{"compound": "Ca3Ni2Sn7", "space_group": "Cmmm", "method": "DFT-r2SCAN", "Im ε_inter at ħω = 3 eV": 15, "Im ε_inter at ħω = 5 eV": 6.2}
{"compound": "Zr2Zn3", "space_group": "P4/mbm", "method": "DFT-r2SCAN", "average Bader charge of Zr [e]": 1.31, "average Bader charge of Zn [e]": -0.87}
{"compound": "TiRh4Zn3", "space_group": "I4/mmm", "method": "DFT-r2SCAN", "shear elastic modulus [GPa]": 82.3, "modulus of elasticity [GPa]": 217, "Poisson's coefficient ν": 0.32, "ρ_calc [g/cm³]": 10.1, "B [GPa]": 204, "A^U": 0.24}
{"compound": "Ti2NiPdAu2Al2", "space_group": "P-4m2", "method": "DFT-r2SCAN", "3d-projected local density of states at the Fermi level per eV per titanium atom": 1.22, "3d-projected local density of states at the Fermi level per eV per nickel atom": 0.60, "4d-projected local density of states at the Fermi level per eV per palladium atom": 0.27, "5d-projected local density of states at the Fermi level per eV per gold atom": 0.15, "3p-projected local density of states at the Fermi level per eV per aluminum atom": 0.30}
{"compound": "ZnNiSnO(PO4)2", "space_group": "Pnma", "method": "r2SCAN+U", "n-type DOS effective mass [mₑ]": 0.39, "N_C (300 K) [cm⁻³]": 6.2e+18, "energy offset of the next same-spin conduction band [eV]": 0.55, "E_CBM(opposite spin) − E_CBM [eV]": 0.02, "hole mass [mₑ]": 3.4, "DOS effective mass m*_DOS (holes) [mₑ]": 4.5}
{"compound": "C8H15N3O2S", "space_group": "P-1", "method": "r2SCAN+rVV10", "energy above hull (E_hull) [meV per atom]": 114, "cohesive energy (E_coh) [eV atom⁻¹]": 4.44, "ρ_calc [g/cm³]": 1.44}
{"compound": "Y6In3Al", "space_group": "P21/m", "method": "DFT-r2SCAN", "g(E_F) [per eV per atom]": 0.55}
{"compound": "ZnAl", "space_group": "R-3m", "method": "DFT-r2SCAN", "Im ε_inter at ħω = 3 eV": 11, "Im ε_inter at ħω = 5 eV": 1.5}
{"compound": "Ag2NbO2(PO4)", "space_group": "C2/m", "method": "DFT-r2SCAN", "conduction-band effective mass at 2° from the c axis [mₑ]": 0.53, "electron effective mass along [010] [mₑ]": 0.82, "m_n* at 2° to the bc-plane normal [mₑ]": 0.92}
{"compound": "ordered BaIn2Sn1.5Ge0.5", "space_group": "P-4m2", "method": "DFT-r2SCAN", "number of electrons in occupied 5s states per Sn atom": 1.4, "normalized first moment of the occupied Sn 5s projected density of states about E_F [eV]": -7.61, "number of electrons in occupied 5p states per Sn atom": 2.9, "normalized first moment of the occupied Sn 5p projected density of states about E_F [eV]": -2.94, "number of electrons in occupied 4s states per Ge atom": 1.6, "normalized first moment of the occupied Ge 4s projected density of states about E_F [eV]": -7.98}
{"compound": "Ba10Ge7O3", "space_group": "P-6m2", "method": "DFT-r2SCAN", "bulk elastic modulus [GPa]": 39}
{"compound": "Li4RhOsO6", "space_group": "C2", "method": "DFT-r2SCAN", "average osmium spin moment with its induced spin polarisation included [μ_B]": 3}